With optB88-vdW on rev-vdW-DF2 geometries, we obtain for an ordered monolayer of the phosphonic acid C8H19O3P (R-PO(OH)2 → RPO3* + H2, R = octyl) on bare Cu(111) (5.21 molecules per nm², 2 per cell) (remark: not checked against measurements; includes a rearrangement of the surface) an energy change per molecule on reaction of the gas with the uncoated surface (negative if energy is released) of -1.51 eV.